DFT results

Task: estimate the DD-PBE0 on HSE06 geometries result for a F-on-O substitution paired with a Ca-on-Al substitution in alpha-aluminium oxide (charge -1, spin 1/2, about C1 symmetry, nucleus: Al with 5 O at 1.83 to 2.03 Å, with the most spin) (remark: this charge is never the stable one).
Answer: quadrupole coupling eQVzz/h of ²⁷Al -9.27 MHz and net spin on the atom (in its Voronoi cell) 0.327 electrons

Task: estimate the PBEsol on HSE06 geometries result for a Pd-on-Al substitution in w-aluminium nitride (charge +2, spin 1/2, about Cs symmetry, nucleus: Al with 4 N at 1.86 to 1.90 Å, 3.21 Å from the atom with the most spin, mean of 2 alike).
Answer: quadrupole coupling eQVzz/h of ²⁷Al 5.00 MHz and net spin on the atom (in its Voronoi cell) 0.011 electrons